DD-RSH-CAM gives Mg10SeSTe8 [C222, #21] a calculated Eg of 3.5 eV.

PBEsol gives the (110) facet of CdCN2 [I-42d, #122] (10.3 Å film) a VBM depth below vacuum of 6.0 eV.

r2SCAN gives SrCaO2 [I41/amd] a volume per atom of 16 Å^3/atom.

HSE06 gives the (010) facet of LiAlSe2 [Pna2_1, #33] (12.4 Å film) an EA of 2.9 eV.

HISS predicts that the (010) facet of OsBiSe [P2_1/c, #14] (6.4 Å film) has an EA of 4.3 eV.

MEAM (force field) predicts that the (100) facet of MoPd2 [Cmcm, #63] (8.2 Å film) has a surface energy per unit area of 1.9 J m-2.

AM05 gives the Ga_In defect (site 2 of 3) in La3In5 [Cmcm, #63] (10% Ga) a density of states within about 0.4 eV of the Fermi energy of 0.779 states/eV per atom.

LDA predicts that the (11-20) facet of LuScO2 [R-3m, #166] (6.9 Å film) (remark: doubtful: it includes the strain energy of another functional's geometry) has a surface energy per unit area of 1.2 J m-2.